First-principles data

[DFT (r2SCAN)] α-Al2O3 [R-3c], interstitial O next to interstitial O, charge 0, atom: Al with 6 O at 1.80 to 2.10 Å, 1.8 Å from the defect: ground-state Bader charge of Al = 2.50 e, Bader charge difference Δq of Al (defective minus pristine crystal) = -0.01 e
[DFT (r2SCAN)] wurtzite AlN [P63mc], Mg on Al's site next to a vacancy of N, in its lowest form at each charge (remark: not checked against measurements): lowest principal elastic dipole moment at charge 0 (positive sign: defect expands the lattice) = 2.2 eV, P2 (q = 0), elastic dipole tensor eigenvalue with P1 ≤ P2 ≤ P3 (positive for expansion) = 4.0 eV, largest eigenvalue of the defect force-dipole tensor at charge 0 (positive when the defect expands the lattice) = 4.7 eV
[binary-encounter-Bethe (BEB) theory on Hartree-Fock orbitals with an ωB97M-V threshold] gaseous InCl(OEt), name: chloro(ethoxo)indium (remark: not checked against measurements): total electron impact ionisation cross-section at 10 eV = 0.153 Å², total electron impact ionisation cross-section at 12 eV = 0.422 Å², total electron impact ionisation cross-section at 15 eV = 1.82 Å², total electron impact ionisation cross-section at 20 eV = 4.75 Å², total electron impact ionisation cross-section at 30 eV = 8.86 Å², total electron impact ionisation cross-section at 50 eV = 12.6 Å²
[LDA on r2SCAN+rVV10 geometries] substrate-free film of 10 cation layers cut parallel to (112̄0) from a wurtzite-type ZnO crystal (P63mc), with 2 H2O taken up on each face per 29 Å² cell (remark: not checked against measurements; sensitive to the arrangement of H): size of the vacuum-level shift from one face to the other = 0.02 eV
[scalar-relativistic LDA] isolated system of one neutral chlorine atom and one neutral tin atom, lowest electronic state found, head-on collision, by centre-of-mass energy (remark: not checked against measurements): minimum approach distance at an energy of 1000 eV = 0.581 Å, minimum approach distance at an energy of 3000 eV = 0.3921 Å
[transition-state theory on r2SCAN+rVV10 (no better than guessing on published processes)] Ru(0001), with a quarter layer of O in hcp hollows (2×2) versus methylated amorphous SiO2 (a model of SiOCH), with 2.8 Si-CH3 and 1.4 OH per nm², initial uptake of tricarbonyl(2,3-dimethylbutadiene)ruthenium with no inhibitor, precursor at 10 Pa (remark: this method missed its lab check on sticking probabilities; first steps on ideal surfaces, not a film's selectivity; one patch of a glass that a learned potential made; the slab may have a lower form; this approach missed its lab check on selectivity; uptake on O-covered Ru may be too high; uptake on SiOCH may be too low): log10 of the uptake rate on O-covered Ru over that on SiOCH (150 °C) = 13.3
[r2SCAN+rVV10//rev-vdW-DF2] the reaction BH2OC(CH3)(CHC(CH3)(O))* → BHOC(CH3)(CHC(CH3)(O))* + H* on Mo(110) (remark: not checked against measurements): surface reaction energy ΔE, each adsorbate in its own cell = -0.08 eV
[ωB97X-D3(BJ)] gaseous TaF4(SMe), name: tetrafluoro(methanethiolato)tantalum: shortest center-to-ligand Ta-F distance = 1.861 Å, longest Ta(center)–F(ligand) distance = 1.885 Å, Ta–S interatomic distance = 2.342 Å, smallest F–Ta–F valence angle = 91 deg, θ_max(F–Ta–F) = 176 deg, minimum bond angle θ(F–Ta–S) = 86 deg
[r2SCAN+rVV10] amorphous SiO₂ functionalized with Si-CH₃ at 4.1 groups per nm², etch step (*O)2Si(CH3)2 + HF(g) + H2O(g) → (*O)SiF(CH3)2 + *OH + H2O(g) (HF breaking the Si-O back bond, with H2O as the proton's relay), at the Si that starts bonded to O at 1.64, O at 1.65, C at 1.84 and C at 1.85 Å, whose 1.65 Å bond breaks, 1.45 nm² cell (remark: one patch of a glass that a learned potential made; one site of one small amorphous model): ν_imag(TS) (lower bound) = 403 1/cm
[DFT (PBEsol)] rutile-phase TiO₂ containing 2 Al in place of Ti and 1 vacant O site per 16 formula units, lowest arrangement found, (101) film at -1% biaxial strain, space group P1, the ideal rutile cell's axes, single domain at 0 K and fixed strain (remark: the same calculation in r2SCAN+rVV10 missed its lab check; the rutile cell can't hold a distortion that may lower it; for one orientation of the dopants; seems to include a switch that may be irreversible; the cell is polar, so this may be a frozen ferroelectric's response; undoped rutile TiO2 comes out much too soft): effective dielectric constant perpendicular to the film plane over a ±1 MV/cm field range = 226, out-of-plane induced polarization at 1 MV/cm (stiffer sense) = 17.00 μC cm⁻², ESD (1 MV/cm, field normal to film, stiffer sense) = 5.50 J/cm³
[RPBE//rev-vdW-DF2] splitting of adsorbed CH₃CH₂CH₃ into adsorbed CH₃CH₂CH₂ and one hydrogen adatom on the silicon-terminated (101̄1) plane of hexagonal MoSi₂ (remark: not checked against measurements): surface reaction energy ΔE, each adsorbate in its own cell = -0.01 eV
[transition-state theory on rev-vdW-DF2//r2SCAN+rVV10] H-terminated Si(111) with one H per top-layer Si atom, etch step (*Si)GeHF2 → *SiF + GeHF(g) (GeHF leaving), 1.15 nm² cell (remark: r2SCAN+rVV10 missed its lab check on barriers): log10 of the rate constant for crossing the barrier (in s⁻¹) at 25 °C = -5.5, log10 of the rate constant for crossing the barrier (in s⁻¹) at 250 °C = 2.5, log10 of the rate constant for crossing the barrier (in s⁻¹) at 600 °C = 6.7
[HSE06-D3(BJ)//r2SCAN+rVV10] amorphous Ta₂O₅ with 4.7×10¹⁴ OH/cm², reaction O-HfCl3* + H2O → O-HfCl2(OH)* + HCl (co-reactant's ligand exchange; following O-H* + HfCl4 → O-HfCl3* + HCl; the grafted Hf is bonded to two O and one OH of the surface), 1.27 nm² cell (remark: not checked against measurements; one patch of a glass that a learned potential made): adsorption energy before reaction, E(adsorbed) − E(separated) = -0.88 eV, reaction energy from separated reactants to separated products, best site found = 0.19 eV
[scalar-relativistic Hartree-Fock] isolated system of one neutral potassium atom and one neutral selenium atom, lowest electronic state found, relative to the separate atoms (remark: not checked against measurements): interaction potential at an internuclear distance of 1.1 Å = 83.32 eV, interaction potential at an internuclear distance of 1.2 Å = 55.86 eV, interaction potential at an internuclear distance of 1.3 Å = 38.01 eV, interaction potential at an internuclear distance of 1.4 Å = 26.44 eV, interaction potential at an internuclear distance of 1.5 Å = 18.88 eV, interaction potential at an internuclear distance of 1.6 Å = 13.81 eV
[harmonic transition-state theory on r2SCAN+rVV10//rev-vdW-DF2] reaction RhO(cod)* → RhO* + cod* on Rh(111), cod: 1,5-cyclooctadiene (remark: the same calculation in rev-vdW-DF2 missed its lab check on barriers; DFT didn't follow the whole path; the slab's lower magnetic state isn't used): lg(k_fwd/s⁻¹) at 200 °C = -5.5, lg(k_fwd/s⁻¹) at 300 °C = -2.3, lg(k_fwd/s⁻¹) at 400 °C = 0.0, lg(k_rev/s⁻¹) at 300 °C, site-normalised, unit coverages = 5.7
[DFT (r2SCAN)] cubic Ir [Fm3̄m, no. 225], in tension along [211], other stresses relaxed (remark: past the first instability in r2SCAN): stiffness of the softest long-wavelength acoustic mode at a tensile strain of 7.5% = 106.4 GPa, stiffness of the softest long-wavelength acoustic mode at a tensile strain of 12.5% = 8.9 GPa
[rev-vdW-DF2//r2SCAN+rVV10] otherwise H-covered Ge(001)-2×1, reaction SiCl2(g) → SiCl2* (addition to dangling bonds; the Si atom bridges the two sites) at the two atoms of one dimer (bare Ge and bare Ge), 2.56 nm² cell (remark: not checked against measurements; one of the step's bonds has already formed): adsorption energy before reaction, E(adsorbed) − E(separated) = -1.15 eV
[r2SCAN on r2SCAN+rVV10 geometries] bare monoclinic HfO2(-111), surface O atom (bonded to H and 2 Hf; donating an H bond to O; 0.1 Å above the adsorbate-free surface's top heavy atom) beside reacted H2O (split into OH (on Hf) and H (on O)), coverage 0.76 per nm² (remark: other products may be lower): ground-state Bader charge of O = -1.36 e, final-state partial charge on O from Bader analysis, including the charge of the core hole = -0.83 e
[PBEsol + defect scattering theory] cubic CoSi₂ [Fm3̄m, no. 225], Sbᵢ defect (remark: not checked against measurements; may not be converged with the cell's size): dilute-limit defect resistivity per at.% = 8.52 μΩ cm per at.%
[hybrid DFT (HSE06)] zinc-blende SiGe [F4̄3m, no. 216], vanadium interstitial defect, an ordered alloy, in its lowest form at each charge (remark: the spin is unsure; a charge isn't stable at this strain; not checked against measurements): change in defect formation energy at -2% biaxial strain in the (001) plane, most favorable orientation, charge state 0 = 21 meV, change in defect formation energy at +2% biaxial strain in the (001) plane, most favorable orientation, charge state 0 = -73 meV, strain-induced shift in formation energy for the lowest-energy defect orientation, uniaxial stress along [110], +1% strain, q = 0 = -25 meV
[ωB97X-D3(BJ)] gaseous SiH2(OMe)⁺, singlet, cation of: dihydrido(methoxo)silicon: ZPE = 1.615 eV, ω_min (harmonic) = 119 1/cm, max. harmonic vib. freq. = 3220 1/cm
[LAK on r2SCAN geometries] amorphous In-Ga-Zn oxide (In:Ga:Zn = 3:1:2), O atom (bonded to 2 In and 1 Ga; 3.05 Å from the defect) at an O vacancy (charge +2; the missing O was bonded to 2 In and 2 Zn; nearest metals Zn at 2.1 Å, In at 2.4 Å, In at 2.5 Å, Zn at 2.5 Å and In at 3.2 Å) (remark: such values missed their lab check; a learned potential made the glass): ¹⁷O quadrupolar coupling constant C_Q = 4.11 MHz
[hybrid DFT (HSE06)] V_O–F complex near the a-HfO₂/a-In₃GaZn₂O₈ interface, 0.1 Å into the amorphous HfO2 from interface 1 (remark: one site in one model): total spin moment in charge state +1 = 0.00 Bohr magnetons, shortest bond length of the F atom, to Zn, charge state +1 = 2.066 Å, IAO charge of the F atom, charge state +1 = -0.60 e
[r2SCAN + Landauer transport] C54 TiSi2(001) / 3 atomic planes of Ta-terminated rock-salt TaN(111) / bcc Mo(110) junction, listed from the bottom up, matched at 6:14:16 surface cells, strained by up to 2.5%, each crystal's close-packed rows turned from the last one's by 18° then 0°, with a the shortest axis and c the longest (remark: this method missed its lab check on sharp joins of pure metals; an idealized interface): Sharvin-corrected specific resistance = 2.61 fΩ m², average electron reflection probability R from the lower TiSi₂ side = 53.4 %, mean electron reflectance for downward incidence from the upper Mo = 77.8 %, Landauer–Büttiker conductance per unit area = 0.2514 ×10¹⁵ S/m²
[optB88-vdW//rev-vdW-DF2] H₂O adsorbed on the (131) surface of C54-phase TiSi₂ with mixed Si/Ti termination (lattice parameters a < b < c) (remark: the same calculation in rev-vdW-DF2 missed its lab check on binding energies): Gibbs adsorption energy within the harmonic approximation at 200 °C and 10 Pa = -0.04 eV, Gibbs adsorption energy within the harmonic approximation at 300 °C and 10 Pa = 0.17 eV, Gibbs adsorption energy within the harmonic approximation at 400 °C and 10 Pa = 0.38 eV
[ωB97M-V//ωB97X-D3(BJ)] gaseous 4-CF3C6H4NH2, name: 4-(trifluoromethyl)aniline: C 2p character of the vertically ionized orbital = 66 %, N 2p character of the vertically ionized orbital = 29 %, hole-orbital RMS radius (vertical ionisation) = 2.1 Å
[PBEsol ΔSCF on r2SCAN+rVV10 geometries] bare Cu(111), Si atom (in Br3Si; bonded to 3 Br, and to 3 Cu of the surface) of reacted SiBr4 (split into Br3Si (on Cu) and Br (on Cu)), coverage 1.14 per nm² (remark: not checked against measurements; other products may be lower): EB(Si 2p3/2) + Φ(adsorbate-free surface) − EB(Si 2p3/2 of Si bonded to 4 Br in gas-phase SiBr₄) = -3.23 eV
[scalar-relativistic CCSD(T)] an isolated pair of neutral N and Rb atoms, lowest electronic state found, classical scattering by the repulsive part of the potential, by centre-of-mass energy (remark: not checked against measurements): transport cross section at 100 eV = 2.58 Å², transport cross section at 300 eV = 1.52 Å², transport cross section at 1000 eV = 0.703 Å², transport cross section at 3000 eV = 0.307 Å²
[r2SCAN on r2SCAN+rVV10 geometries] β-Si₃N₄(0001) surface with 6.0 NH₂ and 6.0 NH groups per nm², surface N atom (bonded to 2 H and Si, and to Hf of the adsorbate; donating 2 H bonds to N; level with the adsorbate-free surface's top heavy atom) beside intact adsorbed HfBr4, coverage 0.67 per nm²: ground-state Bader charge of N = -1.69 e, final-state partial charge on N from Bader analysis, including the charge of the core hole = -1.48 e
[RPBE on rescaled r2SCAN geometries] W [Im-3m], free-standing 0.44 nm diameter [100] nanowire, 3 atoms per repeat, 300 K, current along the wire (remark: not checked against measurements; another spin state competes): conductance in the ballistic limit (Fermi energy shifted by -0.2 eV) = 2.28 G₀, conductance in the ballistic limit (Fermi energy shifted by -0.1 eV) = 2.71 G₀, conductance in the ballistic limit (Fermi energy shifted by +0.1 eV) = 2.76 G₀, conductance in the ballistic limit (Fermi energy shifted by +0.2 eV) = 3.41 G₀
[HSE06 on r2SCAN geometries] amorphous oxide with a metal composition of In:Ga:Zn = 1:1:4, O atom (bonded to 1 Ga and 2 Zn; 3.81 Å from the defect) at interstitial H (charge -1; as a hydroxyl; nearest metals Zn at 2.2 Å, Zn at 2.3 Å, In at 2.5 Å, Zn at 2.7 Å and Zn at 2.9 Å) (remark: such values missed their lab check; a learned potential made the glass; metals trap two of the electrons, and in HSE06 such forms are almost never as stable as charge +1; includes a lasting rearrangement of the glass): ¹⁷O quadrupolar coupling constant C_Q = 5.30 MHz
[r2SCAN+rVV10] vacuum-separated ZrO₂ (110) slab containing 8 cation planes and constructed from the tetragonal structure (space group P42/nmc), indexed on a 3.6 × 3.6 × 5.2 Å cell, in-plane lattice relaxed, with areas as cut, bare (remark: not checked against measurements): eff. coordination no., cation layer 1 from the surface, avg. of both faces = 4.8, eff. coordination no., cation layer 2 from the surface, avg. of both faces = 6.3, eff. coordination no., cation layer 3 from the surface, avg. of both faces = 6.95, eff. coordination no., cation layer 4 from the surface, avg. of both faces = 7.0